First-principles data

Q: What does r2SCAN+rVV10 with HSE06 band edges give for an Im$\bar{3}$m Na(110)/P2$_1$/m V$_2$O$_5$(001) stack (remark: this method failed a lab check: a barrier's change between two metals on one substrate)?
A: The φ$_{Bn}$ is 0.27 eV and the φ$_{Bp}$ is 2.56 eV.